Simulation summary

Task: estimate the DFT-r2SCAN result for cubic BaSrTiGeO₆ (F4̄3m).
Answer: formation energy from the elements -2.9 eV per atom

Task: estimate the DFT-PBEsol result for rhombohedral Ac₃MgIr (R3m).
Answer: formation energy from the elements -0.3 eV per atom

Q: What does DFT-r2SCAN give for triclinic Cr₃PtN (P1̄)?
A: The formation energy from the elements is -0.3 eV per atom.

Task: estimate the DFT-r2SCAN result for cubic Ni₂Zn₃Si (Fd3̄m).
Answer: formation energy from the elements -0.3 eV per atom

Q: What does DFT-r2SCAN give for orthorhombic ordered Hg₀.₂₅Zn₀.₇₅O (Pmn2₁)?
A: The formation energy from the elements is -1.3 eV per atom.

Q: What does DFT-r2SCAN give for OsIr (P-6m2)?
A: The formation energy from the elements is 0.0 eV per atom.

Task: estimate the DFT-r2SCAN result for hexagonal GaNb₃O₆ (P6₃22).
Answer: formation energy from the elements -2.4 eV per atom

Q: What does r2SCAN+U give for tetragonal PbCu₂O₄ (I4₁/a)?
A: The formation energy from the elements is -0.9 eV per atom.

Q: What does DFT-r2SCAN give for rhombohedral Hf₃C₂Bi₂ (R3̄m)?
A: The formation energy from the elements is -0.8 eV per atom.

Task: estimate the DFT-r2SCAN result for orthorhombic Ni₃Sb (Pmmn).
Answer: formation energy from the elements -0.1 eV per atom
When Ni3Sb (Pmmn) is measured, the formation enthalpy is -75.3 kJ/mol (δ).

Q: What does r2SCAN+rVV10 give for cubic TiFeIrGa (F4̄3m)?
A: The formation energy from the elements is -0.6 eV per atom.

Q: What does DFT-r2SCAN give for monoclinic Y₂MgSiO₆ (P2₁/c)?
A: The formation energy from the elements is -3.5 eV per atom.

Task: estimate the DFT-r2SCAN result for orthorhombic Y₃Zr₂Sn₂Sb (Cmcm).
Answer: formation energy from the elements -0.9 eV per atom

Task: estimate the DFT-r2SCAN result for tetragonal MgNi₂P₂ (I4/mmm).
Answer: formation energy from the elements -0.6 eV per atom

Task: estimate the DFT-r2SCAN result for cubic La₂Pd₆Be (Fm3̄m).
Answer: formation energy from the elements -0.8 eV per atom

Q: What does DFT-PBEsol give for monoclinic CuTaO₃ (C2/m)?
A: The formation energy from the elements is -2.1 eV per atom.